Q: What does PET-MAD-S 1.6 (machine-learned potential) give for Si2TiW (Pmm2)?
A: The lowest optical phonon at the zone centre (negative if imaginary) is 176.1 cm⁻¹.

Q: What does DFT (PBE) give for 4H-Ge (P63/mmc)?
A: The shear modulus (Hill average) is 42.85 GPa, the Young's modulus (Hill average) is 103.6 GPa, the elastic constant C11 is 118.9 GPa, the elastic constant C12 is 28.22 GPa, the elastic constant C13 is 26.84 GPa and the elastic constant C33 is 133.2 GPa.
Experimentally, Ge (Fd-3m) has a shear modulus of 54.5 GPa (isotropic aggregate from single-crystal elastic data) and a Young's modulus of 128 GPa.